Crystal & System & Functional & Remark & Result \\
\hline
As_Ta defect at a depth of 0.9 Å in N-terminated ε-TaN(10$\bar{1}$1) & relaxed As position: off-site & BEEF-vdW on rescaled rev-vdW-DF2 geometries & the same calculation in rev-vdW-DF2 missed its lab check on pure metals; metastable, as a structure with a displaced host atom lies lower & E$_{form}$(As_Ta) with respect to AsH$_{3}$(g) − 3/2 H$_{2}$(g) and solid Ta 1.41 eV; solute segregation energy (zero at the corresponding site 3.3 Å deep, negative where this site is more stable) -2.21 eV \\
B_Ni in a-Ni$_{55}$W$_{45}$ & sample mean, one value per site & PBEsol on r²SCAN geometries & not checked against measurements; a learned potential made the glass & site-substitution energy against elemental bulk B and Ni 0.01 eV \\
single Mg_Si substitution 2.7 Å below the Si-terminated (10$\bar{1}$1) surface of hexagonal MoSi$_{2}$ & - & r²SCAN+rVV10 on rescaled rev-vdW-DF2 geometries & the same calculation in rev-vdW-DF2 missed its lab check on pure metals & ΔE$_{sub}$ (Mg from Mg(s), Si to Si(s)) 1.21 eV; solute segregation energy (zero at the corresponding site 4.5 Å deep, negative where this site is more stable) -0.15 eV \\
H substituting for one Ti atom 1.0 Å beneath the Si-terminated (021) surface of C49-TiSi$_{2}$ & axes a < c < b, H sits at the side of the vacancy, whose formation is included & RPBE on rescaled rev-vdW-DF2 geometries & the same calculation in rev-vdW-DF2 missed its lab check on pure metals; the real surface would probably be partly covered by its own adatoms; metastable, as the impurity lies lower away from the site & substitution energy of H for Ti, H from gaseous ½ H$_{2}$, Ti returned to solid Ti 3.00 eV; solute segregation energy (zero at the corresponding site 4.5 Å deep, negative where this site is more stable) -0.70 eV \\
substitutional Sc at the Ti site 5.1 Å below the Si/Ti-terminated TiSi(210) surface & axis convention b < c < a & rev-vdW-DF2 & this method missed its lab check on pure metals & ΔE$_{sub}$ (Sc from Sc(s), Ti to Ti(s)) 0.18 eV \\
Si-terminated MnP-type RhSi(011) with one Si atom replaced by Rh at a depth of 2.6 Å & axis convention b < a < c & r²SCAN+rVV10 on rescaled rev-vdW-DF2 geometries & the same calculation in rev-vdW-DF2 missed its lab check on pure metals & ΔE$_{sub}$ (Rh from Rh(s), Si to Si(s)) 3.28 eV; solute segregation energy (zero at the corresponding site 4.2 Å deep, negative where this site is more stable) -0.27 eV \\
Sc in place of one Ru atom in the top plane of the Ru(10-10) surface & - & r²SCAN+rVV10 on rescaled rev-vdW-DF2 geometries & the same calculation in rev-vdW-DF2 missed its lab check on pure metals & ΔE$_{sub}$ (Sc from Sc(s), Ru to Ru(s)) -2.09 eV; solute segregation energy (zero at the corresponding site 4.6 Å deep, negative where this site is more stable) -1.77 eV \\
substitutional Rh at a site 3.7 Å below the Cu(110) surface & - & BEEF-vdW on rescaled rev-vdW-DF2 geometries & the same calculation in rev-vdW-DF2 missed its lab check on pure metals & ΔE$_{sub}$ (Rh from Rh(s), Cu to Cu(s)) -0.12 eV \\
Nb_Cu defect 3.5 Å beneath the Al-terminated (001) surface of θ-CuAl$_{2}$ & - & BEEF-vdW on rescaled rev-vdW-DF2 geometries & the same calculation in rev-vdW-DF2 missed its lab check on pure metals; a whole plane shifted sideways, so it may depend on the slab's size & ΔE$_{sub}$ (Nb from Nb(s), Cu to Cu(s)) 1.36 eV \\
TiN(100) with Ta in place of one Ti atom 0.2 Å below the surface & - & RPBE on rescaled rev-vdW-DF2 geometries & the same calculation in rev-vdW-DF2 missed its lab check on pure metals & ΔE$_{sub}$ (Ta from Ta(s), Ti to Ti(s)) 1.23 eV \\
Ga_Zr in a-Ni$_{50}$Zr$_{50}$ & sample mean, one value per site & r²SCAN & not checked against measurements; a learned potential made the glass; only 2 sites gave a value & site-substitution energy against elemental bulk Ga and Zr -0.62 eV \\
Rh in place of one Si atom 5.3 Å below the Si-terminated ZrSi2(021) surface & axes c < a < b, Rh relaxes off the site & r²SCAN+rVV10 on rescaled rev-vdW-DF2 geometries & the same calculation in rev-vdW-DF2 missed its lab check on pure metals & ΔE$_{sub}$ (Rh from Rh(s), Si to Si(s)) 0.27 eV \\